Crystal; Space group; Functional; Volume per atom [Å^3/atom]
CsCeReN₄; P2₁/m; r2SCAN meta-GGA; 20.9